DFT results

## bare Ru(0001) slab, reaction [C6H9]* + RuO4 → [C6H9]O2RuO2* at a full inhibitor layer of 1-hexyne (bound by BuCCH → C6H9* + ½ H2; 6.3 per nm²), less one molecule per cell,, 1.57 nm² supercell
optB88-vdW//r2SCAN+rVV10 results
remark: not checked against measurements; the top may be a constrained point on the way into the layer
transition-state energy relative to the separated reactants: -0.63 eV